According to PET-OMAD-S (machine-learned potential), HfZnBi in I4/mmm (+1.5% shear strain between [110] and [001]) has a strain energy Es of 0.503 meV/atom and a shearing stress (τ) of 0.492 GPa.
According to SevenNet-l3i5 (machine-learned potential), SrIn2SnO6 in R-3 (+0.5% biaxial strain in the (0001) plane) has a strain energy Es of 0.639 meV/atom and an avg. in-plane stress (+ = tension) of 1.255 GPa.
According to r2SCAN+D3(BJ), Bi3SbSe2Te4 in Pm (+2% biaxial strain in the (010) plane, other dimensions held) has a strain energy Es of 5.104 meV/atom and an avg. in-plane stress (+ = tension) of 1.189 GPa.
At the MACE-MPA-0 (machine-learned potential) level, LaAu₂CdGa₂ in P3̄m1, no. 164 (+1.5% uniaxial strain along [0001]) shows a strain energy Es of 0.981 meV/atom and an axial stress under uniaxial loading (tensile positive) of 0.947 GPa.